Task: estimate the DFT-HSE06 result for C on the O site (CO) in monoclinic ZrO$_2$ in P2$_1$/c, #14 (charge +2, spin 1, on the O site with 3 Zr at a mean 2.09 Å, about C1 symmetry, nucleus: Zr with 6 O at 2.03 to 2.19 Å and 1 C at 2.40 Å, 2.4 Å from the atom with the most spin) (remark: this charge is never the stable one; the ground state is unsure).
Answer: net f spin on the atom (in its PAW sphere) 0.002 electrons